Crystal; System; Theory; Remark; Result
BAs (F-43m) with Ge on 6.25% of the As sites (2.3×10²¹ cm⁻³); periodic array of neutral dopants, at the undoped r2SCAN lattice, no spin-orbit coupling; HSE06 on r2SCAN geometries; "not checked against measurements; the Fermi level is uncertain"; "εv − εF 0.568 eV; distance of the Fermi level below the bottom of the conduction band 2.219 eV"
2H-MoS2 (P63/mmc) with P on 1.56% of the S sites (5.8×10²⁰ cm⁻³); bulk layered crystal, periodic array of neutral dopants, at the undoped r2SCAN+rVV10 lattice, no spin-orbit coupling; HSE06 on r2SCAN+rVV10 geometries; not checked against measurements; "depth of EF below the valence-band edge for rigid undoped-host bands with the same hole count 0.343 eV; Fermi-level density of states N(EF) for the same number of holes in rigid host bands 2.7e+21 per eV per cm³"
GaP (F-43m) with Si on 1.56% of the P sites (3.9×10²⁰ cm⁻³); periodic array of neutral dopants, at the undoped r2SCAN lattice, no spin-orbit coupling; TASK on r2SCAN geometries; not checked against measurements; "depth of EF below the valence-band edge for rigid undoped-host bands with the same hole count 0.145 eV; Fermi-level density of states N(EF) for the same number of holes in rigid host bands 4e+21 per eV per cm³"
InAlP2 (P-4m2) with Cd on 6.25% of the In sites (6.8×10²⁰ cm⁻³); ordered alloy, periodic array of neutral dopants, at the undoped r2SCAN lattice, no spin-orbit coupling; TASK on r2SCAN geometries; not checked against measurements; valence band maximum relative to the Fermi level in the undoped crystal with the same hole density and a uniform neutralising background 0.218 eV
γ-InSe:Zn (R3m) with 6.25% of In replaced by Zn (1.1 × 10^21 cm^-3); no SOC, bulk layered, periodic neutral dopants at the undoped r2SCAN+rVV10 lattice constants, 3m site beside 3 Se and 1 In, lower half of the layer in z; TASK on r2SCAN+rVV10 geometries; "not checked against measurements; another form is close in energy, and other methods may prefer it"; valence band maximum relative to the Fermi level in the undoped crystal with the same hole density and a uniform neutralising background 0.481 eV
InP (F-43m) with Hg on 3.12% of the In sites (6.1×10²⁰ cm⁻³); periodic array of neutral dopants, at the undoped r2SCAN+rVV10 lattice, no spin-orbit coupling; DFT-r2SCAN; not checked against measurements; valence band maximum relative to the Fermi level in the undoped crystal with the same hole density and a uniform neutralising background 0.175 eV
GaSb:Be (F-43m, [Be] = 1.1×10²¹ cm⁻³, 6.25% of the Ga sublattice); periodic impurity array (q = 0), undoped r2SCAN+rVV10 latt. params., w/o SOC; TASK on r2SCAN geometries; not checked against measurements; valence band maximum relative to the Fermi level in the undoped crystal with the same hole density and a uniform neutralising background 0.413 eV
GaAs (F-43m) with Ca on 6.25% of the Ga sites (1.4×10²¹ cm⁻³); periodic array of neutral dopants, at the undoped r2SCAN lattice, no spin-orbit coupling; HSE06 on r2SCAN geometries; not checked against measurements; "εv − εF 0.251 eV; distance of the Fermi level below the bottom of the conduction band 1.596 eV"
InSb (F-43m) with Si on 1.56% of the Sb sites (2.3×10²⁰ cm⁻³); periodic array of neutral dopants, at the undoped r2SCAN+rVV10 lattice, no spin-orbit coupling; LAK on r2SCAN geometries; not checked against measurements; valence band maximum relative to the Fermi level in the undoped crystal with the same hole density and a uniform neutralising background 0.126 eV
GaSb (F-43m) with Mg on 6.25% of the Ga sites (1.1×10²¹ cm⁻³); periodic array of neutral dopants, at the undoped r2SCAN+rVV10 lattice, no spin-orbit coupling; DFT-r2SCAN; not checked against measurements; "depth of EF below the valence-band edge for rigid undoped-host bands with the same hole count 0.388 eV; Fermi-level density of states N(EF) for the same number of holes in rigid host bands 4.8e+21 per eV per cm³"
Si3Ge (P-4m2) with Tl on 2.08% of the Si sites (7.5×10²⁰ cm⁻³); ordered alloy, periodic array of neutral dopants, site beside 2 Si and 2 Ge, at the undoped r2SCAN lattice, site symmetry mm2, no spin-orbit coupling; LAK on r2SCAN geometries; "not checked against measurements; another form is close in energy, and other methods may prefer it"; valence band maximum relative to the Fermi level in the undoped crystal with the same hole density and a uniform neutralising background 0.278 eV
InSb (F-43m) at a substitutional Zn doping level of 9.0×10²⁰ cm⁻³ (In-site dopant fraction x = 6.25%); periodic impurity array (q = 0), undoped r2SCAN+rVV10 latt. params., w/o SOC; HSE06 on r2SCAN geometries; not checked against measurements; "εv − εF 0.310 eV; distance of the Fermi level below the bottom of the conduction band 0.616 eV"